{"formula": "CH2NH2(a) → CH2NH(a) + H(a) on the Mo(111) facet", "xc": "harmonic transition-state theory on RPBE//rev-vdW-DF2", "log10 of the forward rate constant in s⁻¹ (200 °C)": 5.3, "log10 of the forward rate constant in s⁻¹ (300 °C)": 6.7, "log10 of the forward rate constant in s⁻¹ (400 °C)": 7.7, "log10 of the backward rate constant in s⁻¹ (300 °C, per site at unit coverages)": 0.7}
{"formula": "the reaction RhCp(CO)2* + O* → Rh(cyclo[CCHCHCHCH])(CO)2* + OH* on Rh(211)", "xc": "harmonic transition-state theory on rev-vdW-DF2", "remark": "this method missed its lab check on barriers; a bond is so stretched that an adsorbate may be little more than its pieces; the barrier may be far too high, as the path may not begin at the reactant's lowest pose", "log10 of the forward rate constant in s⁻¹ (200 °C, per site at unit coverages)": -1.4, "log10 of the forward rate constant in s⁻¹ (300 °C, per site at unit coverages)": 1.1, "log10 of the forward rate constant in s⁻¹ (400 °C, per site at unit coverages)": 2.9}
{"formula": "the reaction H2O* + O* → 2 OH* on Ru(0001)", "xc": "harmonic transition-state theory on optB88-vdW//rev-vdW-DF2", "remark": "the same calculation in rev-vdW-DF2 missed its lab check on barriers", "log10 of the forward rate constant in s⁻¹ (200 °C, per site at unit coverages)": 7.3, "log10 of the forward rate constant in s⁻¹ (300 °C, per site at unit coverages)": 8.0, "log10 of the forward rate constant in s⁻¹ (400 °C, per site at unit coverages)": 8.6, "log10 of the backward rate constant in s⁻¹ (300 °C, per site at unit coverages)": 10.4}
{"formula": "the reaction Mo(N(CH3)2)* → Mo(CH3NCH2)* + H* on Mo/N-terminated β-Mo2N(001)", "xc": "harmonic transition-state theory on r2SCAN+rVV10//rev-vdW-DF2", "remark": "the same calculation in rev-vdW-DF2 missed its lab check on barriers; the barrier may be too low, as DFT didn't follow the whole path", "log10 of the forward rate constant in s⁻¹ (200 °C)": 6.0, "log10 of the forward rate constant in s⁻¹ (300 °C)": 7.4, "log10 of the forward rate constant in s⁻¹ (400 °C)": 8.4, "log10 of the backward rate constant in s⁻¹ (300 °C, per site at unit coverages)": 4.4}
{"formula": "the reaction CH2CCH2* → CH2C* + CH2* on Cu(111)", "xc": "harmonic transition-state theory on r2SCAN+rVV10//rev-vdW-DF2", "remark": "the same calculation in rev-vdW-DF2 missed its lab check on barriers", "log10 of the forward rate constant in s⁻¹ (200 °C)": 0.8, "log10 of the forward rate constant in s⁻¹ (300 °C)": 3.0, "log10 of the forward rate constant in s⁻¹ (400 °C)": 4.5, "log10 of the backward rate constant in s⁻¹ (300 °C, per site at unit coverages)": 9.6, "log10 of the reaction probability per collision from the gas (300 °C)": -5.5}
{"formula": "HCl_ads → Cl_ads + H_ads on the (111) surface of iridium", "xc": "harmonic transition-state theory on r2SCAN+rVV10//rev-vdW-DF2", "remark": "the same calculation in rev-vdW-DF2 missed its lab check on barriers", "log10 of the forward rate constant in s⁻¹ (200 °C)": 11.9, "log10 of the forward rate constant in s⁻¹ (300 °C)": 11.9, "log10 of the forward rate constant in s⁻¹ (400 °C)": 11.8, "log10 of the backward rate constant in s⁻¹ (300 °C, per site at unit coverages)": 1.5, "log10 of the reaction probability per collision from the gas (300 °C)": 0.0}
{"formula": "decomposition of adsorbed Rh(CH3C(O)CC(CH3)O)(CO)2 to adsorbed Rh(CO)2 and CH3C(O)CC(CH3)O species on the Al/Rh-terminated (110) surface of RhAl", "xc": "harmonic transition-state theory on optB88-vdW//rev-vdW-DF2", "remark": "the same calculation in rev-vdW-DF2 missed its lab check on barriers", "log10 of the forward rate constant in s⁻¹ (200 °C)": 11.8, "log10 of the forward rate constant in s⁻¹ (300 °C)": 11.9, "log10 of the forward rate constant in s⁻¹ (400 °C)": 11.9, "log10 of the backward rate constant in s⁻¹ (300 °C, per site at unit coverages)": 7.3}
{"formula": "the reaction AlH2(Cp)* → AlH2* + (Cp)* on Al/Ni-terminated NiAl(110)", "xc": "harmonic transition-state theory on r2SCAN+rVV10//rev-vdW-DF2", "remark": "the same calculation in rev-vdW-DF2 missed its lab check on barriers; no saddle was found on the path", "log10 of the forward rate constant in s⁻¹ (200 °C)": 5.7, "log10 of the forward rate constant in s⁻¹ (300 °C)": 7.0, "log10 of the forward rate constant in s⁻¹ (400 °C)": 7.8, "log10 of the backward rate constant in s⁻¹ (300 °C, per site at unit coverages)": 9.5, "log10 of the reaction probability per collision from the gas (300 °C)": 0.0}
{"formula": "reaction TiBr* → Ti* + Br* on Si-terminated C54-TiSi2(111) precovered with 8.8 Si per nm²", "case": "periodic surface cell of 1.36 square nanometres", "xc": "harmonic transition-state theory on optB88-vdW//rev-vdW-DF2", "remark": "the same calculation in rev-vdW-DF2 missed its lab check on clean surfaces' barriers", "log10 of the forward rate constant in s⁻¹ (200 °C)": 1.1, "log10 of the forward rate constant in s⁻¹ (300 °C)": 3.0, "log10 of the forward rate constant in s⁻¹ (400 °C)": 4.4, "log10 of the backward rate constant in s⁻¹ (300 °C, per site at unit coverages)": 11.0}
{"formula": "reaction Al(N(CH3)2)(acac)* → Al(acac)* + N(CH3)2* on Al-terminated θ-CuAl2(001)", "case": "acac: acetylacetonate", "xc": "harmonic transition-state theory on RPBE//rev-vdW-DF2", "log10 of the forward rate constant in s⁻¹ (200 °C)": 0.7, "log10 of the forward rate constant in s⁻¹ (300 °C)": 2.9, "log10 of the forward rate constant in s⁻¹ (400 °C)": 4.4}
{"formula": "the reaction SiH3SiH2SiH2* → SiH2SiH2* + SiH3* on Si-terminated tetragonal MoSi2(112)", "xc": "harmonic transition-state theory on optB88-vdW//rev-vdW-DF2", "remark": "the same calculation in rev-vdW-DF2 missed its lab check on barriers", "log10 of the forward rate constant in s⁻¹ (200 °C)": 2.8, "log10 of the forward rate constant in s⁻¹ (300 °C)": 4.4, "log10 of the forward rate constant in s⁻¹ (400 °C)": 5.5, "log10 of the backward rate constant in s⁻¹ (300 °C, per site at unit coverages)": -2.7}
{"formula": "decomposition of surface-bound Mo(OH) to Mo* and OH* on Si-terminated Mo5Si3 (110)", "xc": "harmonic transition-state theory on optB88-vdW//rev-vdW-DF2", "remark": "the same calculation in rev-vdW-DF2 missed its lab check on barriers; an earlier saddle may be higher", "log10 of the forward rate constant in s⁻¹ (200 °C)": 2.4, "log10 of the forward rate constant in s⁻¹ (300 °C)": 4.1, "log10 of the forward rate constant in s⁻¹ (400 °C)": 5.3, "log10 of the backward rate constant in s⁻¹ (300 °C, per site at unit coverages)": 11.3}
{"formula": "CH3I(ads) → CH3(ads) + I(ads) on Al-terminated Al3Ta(110)", "xc": "harmonic transition-state theory on RPBE//rev-vdW-DF2", "log10 of the forward rate constant in s⁻¹ (200 °C)": 6.0, "log10 of the forward rate constant in s⁻¹ (300 °C)": 7.2, "log10 of the forward rate constant in s⁻¹ (400 °C)": 8.0, "log10 of the backward rate constant in s⁻¹ (300 °C, per site at unit coverages)": -7.1, "log10 of the reaction probability per collision from the gas (300 °C)": -7.8}
{"formula": "the reaction CH3C(CH2)NCCH2* → CH3C(CH2)N* + CH2C* on Si-terminated NiSi2(111)", "xc": "harmonic transition-state theory on optB88-vdW//rev-vdW-DF2", "remark": "the same calculation in rev-vdW-DF2 missed its lab check on barriers", "log10 of the forward rate constant in s⁻¹ (200 °C)": 1.7, "log10 of the forward rate constant in s⁻¹ (300 °C)": 3.6, "log10 of the forward rate constant in s⁻¹ (400 °C)": 5.0, "log10 of the backward rate constant in s⁻¹ (300 °C, per site at unit coverages)": 5.2, "log10 of the reaction probability per collision from the gas (300 °C)": 0.0}
{"formula": "elementary step *SiCl3OC(CH3)(CHC(CH3)(O)) → *acac + *SiCl3 over PtSi(011) (Si-terminated, cell with b < a < c)", "case": "acac: acetylacetonate", "xc": "harmonic transition-state theory on rev-vdW-DF2", "remark": "this method missed its lab check on barriers; a lower, chelated state may have been missed; only an estimate, as no saddle converged", "log10 of the forward rate constant in s⁻¹ (200 °C)": -0.5, "log10 of the forward rate constant in s⁻¹ (300 °C)": 1.9, "log10 of the forward rate constant in s⁻¹ (400 °C)": 3.6}
{"formula": "SiBr3CH3(a) → SiBr2CH3(a) + Br(a) on the Si-terminated (112) face of the tetragonal polymorph of WSi2", "xc": "harmonic transition-state theory on optB88-vdW//rev-vdW-DF2", "remark": "the same calculation in rev-vdW-DF2 missed its lab check on barriers", "log10 of the forward rate constant in s⁻¹ (200 °C)": 7.5, "log10 of the forward rate constant in s⁻¹ (300 °C)": 8.4, "log10 of the forward rate constant in s⁻¹ (400 °C)": 9.1, "log10 of the backward rate constant in s⁻¹ (300 °C, per site at unit coverages)": -4.9, "log10 of the reaction probability per collision from the gas (300 °C)": -3.3}